First-principles data

According to DFT (r2SCAN), Hf6PdSe2 (P-62m) has a Hf 5d partial density of states at the Fermi level per eV per Hf atom of 0.56, a Pd 4d partial density of states at the Fermi level per eV per Pd atom of 0.23 and a Se 4p partial density of states at the Fermi level per eV per Se atom of 0.054.

According to DFT (r2SCAN), the Ca-La-Zn compound CaLa3Zn2 (P4/mmm, #123) has a Ca 3d partial density of states at the Fermi level per eV per Ca atom of 0.29, a La 5d partial density of states at the Fermi level per eV per La atom of 0.95, a La 4f partial density of states at the Fermi level per eV per La atom of 0.068 and a Zn 3d partial density of states at the Fermi level per eV per Zn atom of 0.015.

According to DFT (r2SCAN), BaPd2Sb2 (barium palladium antimonide) (P4/nmm, #129) has a Ba 5d partial density of states at the Fermi level per eV per Ba atom of 0.46, a Pd 4d partial density of states at the Fermi level per eV per Pd atom of 0.34, a Sb 5s partial density of states at the Fermi level per eV per Sb atom of 0.050 and a Sb 5p partial density of states at the Fermi level per eV per Sb atom of 0.57.

At the DFT (r2SCAN) level, the La-Mg-Al compound LaMgAl (P-62m, #189) shows a La 5d partial density of states at the Fermi level per eV per La atom of 0.39, a La 4f partial density of states at the Fermi level per eV per La atom of 0.037 and an Al 3p partial density of states at the Fermi level per eV per Al atom of 0.21.

According to DFT (r2SCAN), Ti5Sb3P (P63/mcm) has a Ti 3d partial density of states at the Fermi level per eV per Ti atom of 1.09, a Sb 5s partial density of states at the Fermi level per eV per Sb atom of 0.011, a Sb 5p partial density of states at the Fermi level per eV per Sb atom of 0.093 and a P 3p partial density of states at the Fermi level per eV per P atom of 0.16.

At the DFT (r2SCAN) level, the Mg-Sn compound MgSn (C2/m, #12) shows a Sn 5s partial density of states at the Fermi level per eV per Sn atom of 0.056 and a Sn 5p partial density of states at the Fermi level per eV per Sn atom of 0.50.

According to r2SCAN+rVV10, La6SnSe5 (C2/m) has a La 5d partial density of states at the Fermi level per eV per La atom of 0.66, a La 4f partial density of states at the Fermi level per eV per La atom of 0.15, a Sn 5s partial density of states at the Fermi level per eV per Sn atom of 0.002, a Sn 5p partial density of states at the Fermi level per eV per Sn atom of 0.21 and a Se 4p partial density of states at the Fermi level per eV per Se atom of 0.056.

According to DFT (r2SCAN), the Y-Ir-Ag compound Y5Ir2Ag (I4/mcm, #140) has an Y 4d partial density of states at the Fermi level per eV per Y atom of 0.73, an Ir 5d partial density of states at the Fermi level per eV per Ir atom of 0.19 and an Ag 4d partial density of states at the Fermi level per eV per Ag atom of 0.036.